amorphous HfO₂ with 6.7 OH/nm², inhibitor layer of CF3C2H4SH (bound by CF3C2H4SH + OH* → C3H4SF3* + H2O), 1.19 nm² slab cell, inhibitor loading 0.8 molecules/nm² by r²SCAN+rVV10 (remark: one patch of a glass that a learned potential made) → mean length of the S-Hf bonds to the surface 2.71 Å, mean Bader charge of a molecule's largest adsorbed fragment -0.67 e, change in the cell's dipole moment from the uninhibited surface (positive if its positive end points outward) -0.18 e Å